Calculations on Ba2TaOsO6 in P4/mmm with DFT (PBEsol) yield a mean density of states in a window of roughly ±0.2 eV centred on EF of 0.378 states/eV per atom and a spin polarisation near the Fermi level of -2.13 %.
Calculations on Pd3Zn3SnGe in Pm with DFT (PBEsol) yield a mean density of states in a window of roughly ±0.2 eV centred on EF of 0.287 states/eV per atom.
Calculations on TiN with DFT (PBE) yield a mean density of states in a window of roughly ±0.2 eV centred on EF of 0.424 states/eV per atom, a mean Fermi velocity ⟨vF⟩ of 7.006 10⁵ m/s, a modulus of rigidity (Hill average) of 189.4 GPa, a Young's modulus (Voigt–Reuss–Hill average) of 463.4 GPa, an elastic constant C11 of 580.8 GPa and an elastic constant C12 of 128.0 GPa. Experimentally, TiN (Fm-3m) has a shear modulus of 173 GPa (Brillouin scattering), a Young's modulus of 440 GPa, a C11 of 625 GPa (cubic) and a C12 of 165 GPa (cubic).
With WC, we obtain for Li in Im-3m a mean density of states in a window of roughly ±0.2 eV centred on EF of 0.477 states/eV per atom and a mean Fermi velocity ⟨vF⟩ of 8.415 10⁵ m/s.
Calculations on Sc2Ni2Sn in P4/mbm with PW91 yield a mean density of states in a window of roughly ±0.2 eV centred on EF of 0.702 states/eV per atom.
With rev-vdW-DF2, we obtain for ReSTe in P-6m2 a mean density of states in a window of roughly ±0.2 eV centred on EF of 0.853 states/eV per atom.
Calculations on Cr2Tl in I4/mmm (uniaxial [001] strain of +1.5%, laterally clamped) with DFT-LDA yield a mean density of states in a window of roughly ±0.2 eV centred on EF of 0.936 states/eV per atom and a mean Fermi velocity ⟨vF⟩ of 3.042 10⁵ m/s.
With DFT-LDA, we obtain for HfTi3NbN5 in R3m (+0.5% biaxial strain in the (0001) plane) a mean density of states in a window of roughly ±0.2 eV centred on EF of 0.410 states/eV per atom.